Calculated properties

Sr2As2O2TeSe2 in C2/m by r2SCAN+D3(BJ) (remark: doubtful: it includes the strain energy of another functional's geometry) → alloy formation enthalpy from the C2/m parent compounds Sr2As2O2Te3 and Sr2As2O2Se3 15.56 meV per atom